r2SCAN+U gives CaCu2O4 (space group Pbcm) (temperature: 300, grain: 50) a largest principal value of the r2SCAN+U BTE lattice thermal conductivity tensor at 300 K of 13.37 W/(m·K), an average lattice thermal conductivity of the isotopically pure crystal at 300 K (BTE, r2SCAN+U) of 9.31 W/(m·K), a relative weight of four-phonon processes in the scattering of heat-conducting phonons at 300 K (r2SCAN+U Boltzmann transport) of 4.8 %, a MFP above which phonons contribute half of κL at 300 K from the Boltzmann transport equation with r²SCAN+U of 35.7 nm, an a-axis lattice thermal conductivity κ_lat at 300 K (r2SCAN+U, phonon BTE) of 6.42 W/(m·K) and a b-axis κL at 300 K from the phonon BTE with r2SCAN+U of 7.75 W/(m·K).
r2SCAN+rVV10 predicts that thorium oxytelluride (space group P4/nmm) has a formation energy from the elements of -2.93 eV per atom.
r2SCAN+D4 gives Bi2As2O5S (space group P-1) a mass density of 6.64 g/cm³ and a decomposition energy (negative if stable) of 47 meV/atom.
HSE06, on the structure from r2SCAN+U predicts that MgNiP2O7 (space group C2) has a high-frequency dielectric constant of 2.85.
r2SCAN+rVV10 gives RbErCdCl6 (space group P312) an average volume per atom of 33.4 Å^3/atom.
HSE06 gives ThS2 (space group P63/mmc) a calculated band gap Eg of 1.65 eV.
r²SCAN gives Na2NiBeGa4As3 (space group R3m) (spin-orbit: if heavy) a 300 K resistivity of 8-nm-wide square nanowires from r2SCAN, corrected for spin-orbit interaction where applicable of 32.5 μΩ-cm.
r2SCAN+rVV10 gives the (111) K3TeSe2Cl surface (space group Amm2) an E_surf of 0.29 J m-2.
r²SCAN predicts that Ta5VC3 (space group P31m) has a G of 143 GPa and a Young's modulus (Y) of 363 GPa.
HSE06 gives Cd2ZnAs2 (space group I41/acd) a calculated band gap Eg of 0.42 eV.
r²SCAN predicts that MnIr2Al3 (space group P-3m1) has a magnetization M of 0.00 Bohr magnetons per atom.
r2SCAN+rVV10 predicts that ScTh2O2S3 (space group I4/mmm) has an average volume per atom of 18.6 Å^3/atom.